Compound	Symmetry	Case	Method	Result
TiSn3S4Se4	P3m1	-	LDA	calculated E$_{g}$^dir 0.244 eV
PtSnTiS$_{6}$	R3	-	HSE06+D3(BJ)	calculated E$_{g}$^dir 1.577 eV; direction-averaged hole mass m$_{h}$ (harmonic mean) 0.655 m_0
Zr$_{3}$SSe$_{5}$	P3m1	-	r2SCAN+D3(BJ)	calculated E$_{g}$^dir 1.227 eV
beta-oxalic acid	-	P = 1 GPa	r2SCAN+D3(BJ)	calculated E$_{g}$^dir 3.866 eV
RbSnP	R3m	on the lattice of KSnP	evGW0@PBEsol	calculated E$_{g}$^dir 1.288 eV
Al$_{2}$BiLaO$_{6}$	Imm2	+3% [100] uniaxial strain, lateral dimensions fixed	TASK	calculated E$_{g}$^dir 4.940 eV
Zn$_{4}$HgTe$_{5}$	R3m	P = 1 GPa	DD-r2SCANH+SOC	calculated E$_{g}$^dir 1.226 eV
3R-silver aluminate	-	(0001) plane strained biaxially by -0.5%	LDA	calculated E$_{g}$^dir 2.739 eV